detailed balance with unit sticking on r²SCAN+rVV10//rev-vdW-DF2 predicts that CH3(ads) on NiAl(100) with Al termination (remark: the same calculation in rev-vdW-DF2 missed its lab check on binding energies) has a common logarithm of the desorption rate coefficient k_des in s⁻¹ at 200 °C of -11.1, a common logarithm of the desorption rate coefficient k_des in s⁻¹ at 300 °C of -6.5 and a common logarithm of the desorption rate coefficient k_des in s⁻¹ at 400 °C of -3.3.

detailed balance with unit sticking on rev-vdW-DF2 predicts that C2H2 on Al-terminated D0₂₃-ZrAl3(110) (remark: this method missed its lab check on binding energies) has a common logarithm of the desorption rate coefficient k_des in s⁻¹ at 200 °C of -9.3, a common logarithm of the desorption rate coefficient k_des in s⁻¹ at 300 °C of -4.7 and a common logarithm of the desorption rate coefficient k_des in s⁻¹ at 400 °C of -1.4.

detailed balance with unit sticking on RPBE//rev-vdW-DF2 predicts that AlH(N(CH3)2)2 adsorbed on Al/Cu-terminated θ-CuAl2(101) (remark: the same calculation in rev-vdW-DF2 missed its lab check on binding energies) has a common logarithm of the desorption rate coefficient k_des in s⁻¹ at 200 °C of 11.2, a common logarithm of the desorption rate coefficient k_des in s⁻¹ at 300 °C of 12.6 and a common logarithm of the desorption rate coefficient k_des in s⁻¹ at 400 °C of 13.5.